Calculations on a substitutional Tc impurity at the Hf site in m-hafnia (charge 0, spin 3/2, about C1 symmetry, nucleus: Hf with 7 O at 2.04 to 2.22 Å, 3.17 Å from the atom with the most spin) with DD-PBE0 on HSE06 geometries yield a net spin on the atom (in its Voronoi cell) of 0.003 electrons.